First-principles data

| Compound | System | Method | Remark | Result |
|---|---|---|---|---|
| one Nb adatom at the A step of Ni(111), the step with a square microfacet | - | r²SCAN+rVV10 | the adatom is metastable, as it's lower once it enters or rearranges the surface | relative energy of the lower-edge step site (terrace = 0) -1.387 eV |
| gaseous acac | name: the neutral radical of the acetylacetonato ligand | binary-encounter-Bethe (BEB) theory on G0W0 levels//ωB97X-D3(BJ) | not checked against measurements | 12 eV total electron ionisation (EI) cross-section 0.337 Å²; 15 eV total electron ionisation (EI) cross-section 1.24 Å²; 20 eV total electron ionisation (EI) cross-section 4.19 Å²; 30 eV total electron ionisation (EI) cross-section 9.01 Å²; 50 eV total electron ionisation (EI) cross-section 13.5 Å²; 70 eV total electron ionisation (EI) cross-section 14.7 Å² |
| α-quartz silicon(IV) oxide | carbon on the silicon site neighboring fluorine on the oxygen site, N↑ − N↓ equivalent to 0 μB at q = +1 and 1 μB at q = 0, higher-lying local minimum at q = 0 | r²SCAN | such values missed their lab check | structural relaxation energy of the q = +1 state from the atomic positions of the q = 0 state 2.49 eV; mean number of phonons emitted (Huang–Rhys factor) on relaxing in charge state +1 from the charge 0 geometry 46; 1D effective phonon energy ħΩ, charge +1, +1/0 CCD 50 meV; structural relaxation energy of the q = 0 state from the atomic positions of the q = +1 state 1.92 eV; mean number of phonons emitted (Huang–Rhys factor) on relaxing in charge state 0 from the charge +1 geometry 31; 1D effective phonon energy ħΩ, charge 0, +1/0 CCD 56 meV |
| gas-phase dissociation Ti(OMe)4(SMe2)⁻ → Ti(OMe)3(SMe2)⁻ (as loosely held pieces) + OCH3 | - | ωB97M-V//ωB97X-D3(BJ) | not checked against measurements | dissociation energy (T = 0 K) 4.32 eV |
| hydroxylated β-Ga2O3(010) at a terminal OH coverage of 5.8 nm⁻² and a bridging OH coverage of 5.8 nm⁻² | C atom (in C11H25HfN3; bonded to H, 2 C and Hf; one of 5 alike) of reacted HfCp(NMe2)3 (turned into C11H25HfN3 (with H2 from the slab, on O)), θ = 0.73 nm⁻² | HSE06 ΔSCF on r²SCAN+rVV10 geometries | its lab check passed, but had no case like this; other products may be lower | C 1s core-level binding energy (CLBE, from the surface's pre-adsorption vacuum level, aligned to one measured peak) 290.10 eV |
| amorphous form of In2O3 | In atom (with a share of the trapped electrons; neighbours O at 2.09, 2.13, 2.27 and 2.29 Å; nearest metal In at 2.82 Å; 2.5 Å from the defect) at interstitial H (charge -1; as a hydroxyl; nearest metals In at 2.5 Å, In at 2.6 Å, In at 2.8 Å, In at 2.9 Å and In at 3.3 Å) | r²SCAN | such values missed their lab check, which had only other elements; a learned potential made the glass; it may ionize in a larger cell; metals trap two of the electrons, and in HSE06 such forms are almost never as stable as charge +1 | quadrupole coupling constant C_Q of ¹¹⁵In 145 MHz; asymmetry parameter of the nuclear quadrupole interaction 0.82 |
| single H trapped at an O vacancy in amorphous In–Ge–O with an In:Ge cation ratio of 5:1 | averaged over 7 sites, each with 4 In neighbours | HSE | a learned potential made the glass; not checked against measurements; the RPA puts such levels lower in energy; some of its traps are shallow in r2SCAN, and may ionise in a larger cell | trap depth Ec − Et (+1/−1) -1.02 eV; (+1/-1) charge transition level below the conduction band minimum, after any downhill hop in each charge state -1.19 eV |
| amorphous In-Ga-O with In:Ga = 2:1 | O atom (bonded to 4 In; 3.43 Å from the defect) at an O vacancy (charge 0; the missing O was bonded to 4 In; nearest metals In at 1.8 Å, In at 1.9 Å, In at 2.4 Å, In at 2.5 Å and Ga at 3.5 Å) | r²SCAN | such values missed their lab check; a learned potential made the glass | nuclear quadrupole coupling constant C_Q of ¹⁷O 3.04 MHz; asymmetry parameter of the nuclear quadrupole interaction 0.37 |